DFT results

ordered Hf0.5Ti0.5Pd2O6 in C2/m
functional: DFT (LDA)
remark: doubtful: it includes the strain energy of another functional's geometry
ΔH_mix relative to TiPd2O6 (P-31m) and HfPd2O6 (P-31m): 8.740 meV per atom